DFT-PBEsol predicts that HfZr3Se8 in I-42m has a length of lattice vector a of 6.491 Å, a c-axis lattice parameter of 13.30 Å, a D_calc of 6.425 g/cm3 and an average nearest-neighbor distance of 2.634 Å.